{"formula": "interstitial hydrogen close to the interface of o-Hf0.5Zr0.5O2(100) with amorphous SiO2", "case": "4.1 Å into the orthorhombic Hf0.5Zr0.5O2 from interface 2, bonded to 1 O at charge +1, bonded to 1 Hf + 2 Zr at charge -1", "xc": "HISS", "remark": "one site in one model; shallow levels aren't counted; its depth differs with its charge", "favored charge state at E_F = E_V of orthorhombic Hf0.5Zr0.5O2 [e]": 1, "most stable charge state for E_F at the conduction band minimum of orthorhombic Hf0.5Zr0.5O2 [e]": -1}